DFT results

HSE gives TiCu2P2 (space group P-3m1, no. 164) (remark: doubtful: it includes the strain energy of another functional's geometry) a formation energy from the elements of -0.58 eV atom⁻¹.

DFT-LDA predicts that ZnLi2GeS4 (space group I-42m, no. 121) has a formation energy from the elements of -0.97 eV atom⁻¹.

rVV10 gives PdPtSe4 (space group P21/c, no. 14) a formation energy from the elements of -0.24 eV atom⁻¹.

MACE-MPA-0 (machine-learned potential) predicts that Pt2Ir2Sr4CN3 (space group Fmmm, no. 69) has a formation energy from the elements of -0.52 eV atom⁻¹.

PET-MAD-S 1.6 (machine-learned potential) predicts that InCuPt2 (space group Cmmm, no. 65) has a formation energy from the elements of -0.36 eV atom⁻¹.

AM05 predicts that TaTiGe2 (space group Pmmm, no. 47) (remark: doubtful: it includes the strain energy of another functional's geometry) has a formation energy from the elements of -0.35 eV atom⁻¹.

DFT-LDA gives ZnAgTi4 (space group P4/mmm, no. 123) (remark: doubtful: it includes the strain energy of another functional's geometry) a formation energy from the elements of -0.11 eV atom⁻¹.

MACE-MPA-0 (machine-learned potential) gives BiTaNa2O6 (space group Fm-3m, no. 225) a formation energy from the elements of -1.96 eV atom⁻¹.

GGA-PBEsol predicts that NbWSSe3 (space group P3m1) (remark: doubtful: it includes the strain energy of another functional's geometry) has a formation energy from the elements of -0.77 eV atom⁻¹.

GGA-PBEsol gives BaSrSbF (space group P4/nmm) a formation energy from the elements of -1.99 eV atom⁻¹.

PET-OMat-S (machine-learned potential) gives IrPtSn4 (space group P4/mmm) a formation energy from the elements of -0.38 eV atom⁻¹.

r²SCAN+rVV10 gives Pt3TeSSe4 (space group P3m1) (remark: doubtful: it includes the strain energy of another functional's geometry) a formation energy from the elements of -0.43 eV atom⁻¹.